DFT results

Formula	Symmetry	Method	Net moment [μB per atom]
TlAgTe2	P4/nmm	r²SCAN+rVV10	0.00
monoclinic Ca4PdCu3	Pm	r²SCAN	0.00
LaIr	Cmcm	r²SCAN	0.00
Nb3AlB8	P6/mmm	r²SCAN	0.00